DFT results

With collision-limit rate theory on ωB97M-V//ωB97X-D3(BJ), we obtain for the ligand exchange Hf(N(CH3)2)4 + Al(CH3)3 → Hf(N(CH3)2)3(CH3) + Al(N(CH3)2)(CH3)2 in the gas phase (remark: not checked against measurements; no saddle was found, and the real rate may be far lower; one step's saddle wasn't found in DFT; the pair may be trapped as a complex) an upper bound on log₁₀(k_∞/k_coll) at 100 °C of -0.8, an upper bound on log₁₀(k_∞/k_coll) at 200 °C of -0.6, an upper bound on log₁₀(k_∞/k_coll) at 300 °C of -0.5 and an upper bound on log₁₀(k_∞/k_coll) at 400 °C of -0.4. With collision-limit rate theory on ωB97M-V//ωB97X-D3(BJ), we obtain for the gas-phase ligand exchange Ni(tmeda)Cl2 + SiH3N(CH3)2 → Ni(N(CH3)2)(tmeda)Cl + SiH3Cl (tmeda: tetramethylethylenediamine) (remark: not checked against measurements; no saddle was found, and the real rate may be far lower) an upper bound on log₁₀(k_∞/k_coll) at 100 °C of -16.1, an upper bound on log₁₀(k_∞/k_coll) at 200 °C of -12.9, an upper bound on log₁₀(k_∞/k_coll) at 300 °C of -10.8 and an upper bound on log₁₀(k_∞/k_coll) at 400 °C of -9.4.